Calculated properties

ZrSn3O8 (space group Pmmm)
functional: HSE06
calculated band-gap energy: 3.14 eV

Cs2Au3 (space group Cmce, orthorhombic)
functional: r2SCAN+rVV10
density: 9.22 g/cc
cohesive energy (E_coh): 2.89 eV/atom
density of states at the Fermi level: 0.33 per eV per atom

HgBe3Te4 (space group P-4m2)
functional: r2SCAN+rVV10
ΔE_f: -0.34 eV/atom

alpha-Fe2O3 (space group R-3c)
functional: r2SCAN+U
OH adsorption free energy: 1.59 eV
η_OER: 1.10 V
reaction Gibbs energy ΔG of the OH-to-O step: 2.33 eV

OsIr2 (space group Immm), (101) surface
functional: r2SCAN
WF: 5.47 eV

CoNi7Si8 (space group P-1, triclinic), (-111)-oriented surface
functional: the study of adsorption in HSE06+D4 (starting from r2SCAN's structures)
Cl adsorption energy (HSE06+D4): -1.53 eV

BaTi15C12O6 (space group P-31m, trigonal)
functional: r2SCAN
modulus of rigidity (G): 100 GPa
elastic modulus (E): 252 GPa

ScHf2Ti6N9 (space group R-3)
functional: r2SCAN
density: 7.40 g/cc
energy relative to competing phases: 27 meV atom⁻¹
cohesive energy (E_coh): 6.84 eV/atom
density of states at the Fermi level: 0.36 per eV per atom

La4CoNi3Al4 (space group Pmc21)
functional: r2SCAN+rVV10
density: 6.36 g/cc
cohesive energy (E_coh): 4.74 eV/atom
density of states at the Fermi level: 0.338 per eV per atom

double perovskite Y2CoMnO6
functional: HSE06
ΔE_f: -2.72 eV/atom

BaNi2V2O8 (barium nickel vanadate) (space group R-3, rhombohedral), (10-17)-oriented surface
functional: r2SCAN+U
specific surface energy: 0.76 J/m2

KU2N2Te2 (space group I4/mmm)
functional: r2SCAN
volume per atom: 23.7 A^3/atom